r2SCAN+rVV10 predicts that PNbO$_4$ (space group I4$_1$/a) has an electronic DOS in a window of about ±0.4 eV centered on the Fermi energy of 0.381 states/eV per atom.

r²SCAN gives EuMg$_2$Ag (space group Cmcm) an electronic DOS in a window of about ±0.4 eV centered on the Fermi energy of 1.675 states/eV per atom, a spin polarisation near the Fermi level of 70.15 %, a Voigt–Reuss–Hill shear modulus of 20.88 GPa, a polycrystalline Young's modulus (Hill) of 52.94 GPa, a highest phonon frequency at q = 0 for the cell used in the calculation of 223.1 1/cm and a largest local magnetic moment (spin contribution) of 6.936 μ_B.

MS-B86bl gives ordered Sn$_{0.5}$Ge$_{0.5}$ (space group Pmna) an electronic DOS in a window of about ±0.4 eV centered on the Fermi energy of 0.110 states/eV per atom.

PBEsol+SOC predicts that MnBeGeSiAs$_4$ (space group I-4) has an electronic DOS in a window of about ±0.4 eV centered on the Fermi energy of 0.165 states/eV per atom, a largest local magnetic moment (spin contribution) of 3.991 μ_B and a largest orbital moment magnitude on any atom of 0.011 μ_B.